Calculated properties

amorphous Ga2O3, Ga atom (bonded to 6 O at 1.82 to 2.32 Å), defect-free, quenched sample 1 by LAK on r2SCAN geometries (remark: such values missed their lab check; a learned potential made the glass) -> ⁷¹Ga quadrupolar coupling constant C_Q -24.8 MHz
dissociation of adsorbed H2O into adsorbed OH and H on Ru(10-15) by r2SCAN+rVV10//rev-vdW-DF2 (remark: the same calculation in rev-vdW-DF2 missed its lab check) -> Ea from the adsorbed reactant 0.54 eV, transition-state energy relative to the gas-phase reactant -0.46 eV
amorphous InGaZnO4 (cooled at 3 K/ps), Ga atom (neighbours O at 1.78, 1.80 and 1.81 Å; nearest metal Ga at 2.58 Å; 1.83 Å from the defect) at an O vacancy (charge +1; the missing O was bonded to 3 Ga; nearest metals Ga at 1.8 Å, Ga at 2.0 Å, Ga at 2.4 Å, Ga at 2.8 Å and Zn at 3.4 Å) by HSE06 on r2SCAN geometries (remark: not checked against measurements; a learned potential made the glass; this method's Ga and In couplings were 30 to 70% too small in two measured radicals; the isotropic part lacks core polarization; this form is never the stable one in HSE06) -> Ga-69 isotropic HFCC 195 MHz, smallest-magnitude principal component of the ⁶⁹Ga HFC tensor 141 MHz, ⁶⁹Ga hyperfine tensor eigenvalue of second-largest magnitude 150 MHz, principal value of A(⁶⁹Ga) with the largest magnitude 294 MHz
the aqueous cleavage of the In-As bond of In(OH)2(H2O)-AsH2 (a cluster model of InAs) by HF, 3 further explicit waters, etchant at 1 mol/L, a path on which the metal first binds the new group by r2SCAN-D4/SMD//B3LYP-D4 (remark: this method missed its lab check; the change with temperature is unreliable; the metal has fewer neighbors than in many solids, so may react far more easily than its film; the metal may hold too few waters; ωB97M-V's barriers on metals are below measured ones) -> base-10 logarithm of the per-bond Eyring rate in s⁻¹ at 80 °C and an etchant concentration of 1 mol L⁻¹ 0.0